Calculated properties

## CuGaSSe (space group P-4), 2:2 superlattice
BLYP results
hole eff. mass (directional harmonic avg.): 0.185 m_0

## CdHgS4Zn2 (space group P3m1), 1:1 superlattice
LDA (VWN) results
hole eff. mass (directional harmonic avg.): 0.284 m_0

## CuAu-ordered AlGaN2 (space group P-4m2), 1 + 1 superlattice
PBEsol+D3(BJ) results
hole eff. mass (directional harmonic avg.): 0.521 m_0

## zinc-blende GaN (space group F-43m)
GGA-PBEsol results
hole eff. mass (directional harmonic avg.): 0.353 m_0
lab value: GaN (wurtzite, P63mc): hole mass 0.8 m_e (approximate)

## As2Pd (space group C2/c)
GGA-PBE results
hole eff. mass (directional harmonic avg.): 0.201 m_0
GH: 37.86 GPa
isotropic Young's modulus in the Voigt–Reuss–Hill (VRH) scheme: 97.01 GPa
Poisson's ratio (Voigt–Reuss–Hill average): 0.281
longitudinal wave speed cL in a polycrystal: 4.260 km s⁻¹
transverse wave speed cT in a polycrystalline solid: 2.350 km s⁻¹

## LiScSe2 (space group P-6m2)
LDA results
hole eff. mass (directional harmonic avg.): 0.574 m_0

## S2Sr (space group I4/mmm)
GGA-PBEsol results
hole eff. mass (directional harmonic avg.): 0.815 m_0

## BaBi4Mg4Sr (space group P-3m1), 1:1 superlattice
GGA-PBE results
hole eff. mass (directional harmonic avg.): 0.086 m_0

## Ge4SSeTe2 (space group Pm)
GLLB-SC results
hole eff. mass (directional harmonic avg.): 0.239 m_0

## InGaPAs (space group P-4m2), 2 + 2 superlattice
GGA-PBEsol results
hole eff. mass (directional harmonic avg.): 0.078 m_0
GH: 36.44 GPa
isotropic Young's modulus in the Voigt–Reuss–Hill (VRH) scheme: 92.77 GPa
stiffness matrix element C11: 123.7 GPa
stiffness matrix element C12: 27.83 GPa
stiffness matrix element C13: 51.56 GPa

## AgIn2NaSe4 (space group Pc), 2:2 superlattice
LDA results
hole eff. mass (directional harmonic avg.): 0.199 m_0

## ordered MgTe0.5Se0.5 (space group P4/mmm), 1:1 superlattice
GGA-PBEsol results
hole eff. mass (directional harmonic avg.): 0.301 m_0